DFT results

Crystal, System, Functional, Remark, Mean distance between tin and its coordinating neighbours [Å], Minimum Sn bond distance d_min [Å], Sn-site ECoN, Maximum displacement d_max of Sn from its ideal site [Å], Mean distance between titanium and its coordinating neighbours [Å], Minimum Ti bond distance d_min [Å]
a (100) superlattice of rutile TiO2 and SnO2, "1 and 1 cation planes in turn, stress-free, space group Cmm2", r2SCAN+rVV10, not checked against measurements, 2.051, 2.040, 6, 0.00, 1.957, 1.893
8-formula-unit anatase TiO2 supercell with 7 Sn substituted for Ti, "one SQS realization, zero-stress geometry, s.g. P-42m", r2SCAN+rVV10, not checked against measurements, 2.055, 2.031, 6, 0.03, 1.978, 1.970
rutile TiO2 with 5 Sn for Ti in 8 formula units, "one quasi-random cell, stress-free, space group Imm2", r2SCAN+rVV10, not checked against measurements, 2.053, 2.020, 6, 0.03, 1.965, 1.906